When In3BN4 (space group Cmc21) is calculated with PET-OMat-S+D3(BJ) (machine-learned potential), the formation enthalpy is -0.07 eV per atom.

We ran PBE on K4SnTe4 (space group P-43m, cubic) and found that its formation enthalpy is -0.82 eV per atom.

We ran PBE on ordered Co3Ge0.5Si0.5 (space group P4/mmm, tetragonal) and found that its formation enthalpy is -0.11 eV per atom.

We ran PBEsol on CoNiPt2 (space group P3m1, trigonal) and found that its formation enthalpy is 0.02 eV per atom.

When Gd3Na3Si4W (space group P3m1, trigonal) is calculated with PBE+U, the formation enthalpy is -0.10 eV per atom.

We ran PBEsol on ordered Mg0.5Cd0.5Te (space group R3m, rhombohedral) and found that its formation enthalpy is -0.60 eV per atom.

When B20 NiSi (space group P213) is calculated with r2SCAN, the formation enthalpy is -0.37 eV per atom. Experiment gives NiSi (Pnma) a formation enthalpy of -20.6 kcal/mol, or -0.447 eV/atom (298 K).

We ran LDA on Sn3Ge3N8 (space group P-6) (remark: doubtful: it includes the strain energy of another functional's geometry) and found that its formation enthalpy is -0.12 eV per atom.